First-principles data

Formula & Space group & Functional & Incompressibility [GPa] \\
\hline
Hf2Ti2AlN3 & P63/mmc & SevenNet-l3i5 (machine-learned potential) & 186 \\